Simulation summary

1. acetic acid adsorbed on Si(100)-(2×1), with one OH and one H on each dimer, and every OH on the same side of the row, coverage 0.85 per nm², intact: CCSD(T)-corrected RPA+rSE//r2SCAN+rVV10 (remark: not checked against measurements; at best metastable, as a reacted form is lower in r2SCAN+rVV10) adsorption energy (negative if bound) -0.73 eV
2. CH4 adsorbed on amorphous HfO2 with 6.7 OH per nm², coverage 0.84 per nm², intact: RPBE-D3//r2SCAN+rVV10 (remark: not checked against measurements; one small patch, and a learned potential made the glass) adsorption energy (negative if bound) -0.33 eV
3. SiCl4 adsorbed on fluorinated α-Al2O3(1-102), with 8.2 terminal F and 8.2 bridging F per nm², coverage 0.82 per nm², intact: ωB97M-V//r2SCAN+rVV10 (remark: not checked against measurements; the surface is metastable, as it has a lower form; at best metastable, as a reacted form is lower in r2SCAN+rVV10) adsorption energy (negative if bound) -1.34 eV
4. GeCl<sub>4</sub> adsorbed on the hydrogen-terminated Si<sub>0.5</sub>Ge<sub>0.5</sub>(100) surface with a (2×1) dimer reconstruction and a single H on each dimer atom, non-dissociative adsorption, θ = 0.82 nm⁻²: ωB97M-V//r2SCAN+rVV10 (remark: not checked against measurements; one random arrangement of the alloy; at best metastable, as a reacted form is lower in r2SCAN+rVV10) adsorption energy (negative if bound) -0.47 eV
5. GaMe3 adsorbed on β-Si3N4(0001) with 6.0 OH and 6.0 NH per nm², coverage 0.67 per nm², intact: r2SCAN+rVV10 (remark: not checked against measurements; the surface is metastable, as it has a lower form) adsorption energy (negative if bound) -0.79 eV
6. benzotriazole adsorbed on Ru(0001), with a full layer of H in fcc hollows, coverage 0.99 per nm², intact: vdW-DF2 (remark: not checked against measurements) adsorption energy (negative if bound) -0.60 eV
7. NO on an amorphous SiO<sub>2</sub> surface with an Si-CH<sub>3</sub> density of 4.1 nm⁻², non-dissociative adsorption, θ = 0.69 nm⁻²: rev-vdW-DF2//r2SCAN+rVV10 (remark: not checked against measurements; one small patch, and a learned potential made the glass; at best metastable, as a reacted form is lower in r2SCAN+rVV10) adsorption energy (negative if bound) -0.20 eV
8. trifluoroacetylacetone (enol) adsorbed on bare TiN(100), coverage 0.86 per nm², intact: vdW-DF2 (remark: the same calculation in r2SCAN+rVV10 missed its lab check; at best metastable, as a reacted form is lower in r2SCAN+rVV10) adsorption energy (negative if bound) -2.20 eV
9. 1,4-di-tert-butyl-1,4-diazabutadiene adsorbed on bare Cu(111), non-dissociative adsorption, θ = 0.67 nm⁻²: rev-vdW-DF2 (remark: the same calculation in r2SCAN+rVV10 missed its lab check) adsorption energy (negative if bound) -1.10 eV
10. AlI3 adsorbed on Al-terminated θ-CuAl2(001) precovered with 15.7 Al per nm², 1.46 nm² of surface per periodic cell: RPBE//rev-vdW-DF2 (remark: the same calculation in rev-vdW-DF2 missed its lab check on clean surfaces; an adsorbed state may be short-lived) adsorption energy (negative if bound) -0.99 eV, change in adsorption energy from the clean surface (positive if weaker) 0.31 eV
11. MeOH adsorbed on bare θ-TaN(0001), ending in Ta, non-dissociative adsorption, θ = 1.12 nm⁻²: vdW-DF2 (remark: the same calculation in r2SCAN+rVV10 missed its lab check; the surface is metastable, as it has a lower form; at best metastable, as a reacted form is lower in r2SCAN+rVV10) adsorption energy (negative if bound) -0.80 eV
12. C<sub>2</sub>H<sub>6</sub> adsorbate on a Mo/Si-terminated (110) slab of tetragonal MoSi<sub>2</sub>: rev-vdW-DF2 (remark: this method missed its lab check) adsorption energy (negative if bound) -0.37 eV, formation energy (against CH4(g) and H2(g)) 0.35 eV